Within HSE06 ΔSCF, a Si atom (bonded to 2 O at 1.60 to 1.62 Å, 1 H at 1.65 Å and 1 Si at 2.26 Å; bonded to the added H; 0.5 Å into the amorphous SiO2 from the interface) at interstitial H (charge +1; 0.2 Å into the Si from the interface) in a stack of SiO$_{2}$ on (001) silicon (model 2) (remark: atoms' shifts narrowly missed their lab check; one small model of the interface; includes a wider rearrangement of the stack; atoms move off their sites; the frozen core made Si's shifts 12% too large in test molecules; includes this model's interface dipole) is found to have a BE(Si 2p) − mean BE(Si 2p inside defect-free Si) of 3.18 eV.